First-principles data

Ti<sub>4</sub>NiAg (P4/mmm)
functional: DFT-PBEsol
DOS within ~0.2 eV of E<sub>F</sub>: 0.685 states/eV per atom
isotropic shear modulus μ (Hill approximation): 58.14 GPa
Young's modulus (Voigt–Reuss–Hill average): 153.0 GPa
c<sub>11</sub>: 229.5 GPa
c<sub>12</sub>: 71.41 GPa
c<sub>13</sub>: 119.3 GPa